Calculated properties

| formula | space group | functional | remark | result |
|---|---|---|---|---|
| tetragonal RbAlF₄(100)/wurtz-stannite Cu₂CdSiS₄(110) junction | - | r2SCAN+rVV10 with HSE06 band edges | - | VBM of the film relative to the substrate -4.50 eV; CBM of the film relative to the substrate 2.80 eV |
| fcc Au(111)/cubic ZnS(110) interface, lattice match 2 | - | r2SCAN+rVV10 | this method failed a lab check: work of separation | interface separation energy 0.786 J m⁻² |
| monolayer GeSe on Sb(01-12) | - | r2SCAN+rVV10 with HSE06 band edges | this method failed a lab check: a barrier's change between two contacts, against spectra | Schottky barrier to the conduction band 1.02 eV; Schottky barrier to the valence band 0.847 eV |
| antifluorite Ir₂P(111)/fluorite ThO₂(111) Schottky contact | - | r2SCAN+rVV10 with HSE06 band edges | this method failed a lab check: a barrier's change between two metals on one substrate | Schottky barrier to the conduction band 2.56 eV; Schottky barrier to the valence band 3.47 eV |
| tetragonal LaOCl(001)/hexagonal WSe₂(0001) interface | - | r2SCAN+rVV10 | - | interface separation energy 0.250 J m⁻²; shortest nearest-neighbour distance across the interface 3.48 Å; interface dipole barrier -0.0208 eV |
| P21/c HfO2(10-1) on P21 Te2O5(001) | - | r2SCAN+rVV10 with HSE06 band edges | - | VBM of the film relative to the substrate 0.0326 eV; CBM of the film relative to the substrate 2.36 eV |
| InGaAs (In content 31.25%)/In₀.₃₇₅Al₀.₅₆₂₅Ga₀.₀₆₂₅As interface, (001) orientation, at the in-plane lattice constant of In₀.₂₅Al₀.₇₅As | - | HSE06 + SOC | - | CBM of the second layer relative to the first layer 0.544 eV; VBM of the first layer relative to the second layer 0.283 eV; calculated Eg(first layer) 0.801 eV; calculated Eg(second layer) 1.63 eV |
| In0.5Ga0.5As/Al0.25Ga0.75As0.125Sb0.875 on InP(001) | - | HSE06 + SOC | - | CBM of the second layer relative to the first layer 0.888 eV; VBM of the first layer relative to the second layer -0.634 eV; calculated Eg(first layer) 0.652 eV; calculated Eg(second layer) 0.906 eV |
| perovskite YCrO₃(100)/cubic InP(110) interface | - | r2SCAN+rVV10 | - | interface separation energy 0.768 J m⁻²; shortest nearest-neighbour distance across the interface 1.67 Å; interface dipole barrier -0.00220 eV |
| ZnCdSe (Zn content 6.25%)/MgSe interface, (001) orientation, at the in-plane lattice constant of GaSb | - | HSE06 + SOC | - | CBM of the second layer relative to the first layer 1.23 eV; VBM of the first layer relative to the second layer 0.726 eV; calculated Eg(first layer) 1.40 eV; calculated Eg(second layer) 3.36 eV |
| YHfN₂F | P3̄m1 | r²SCAN | - | net spin moment 0.00 μ_B/atom |
| orthorhombic Co₂Si(101)/cubic ZnS(110) interface | - | r2SCAN+rVV10 | this method failed a lab check: work of separation | interface separation energy 1.57 J m⁻² |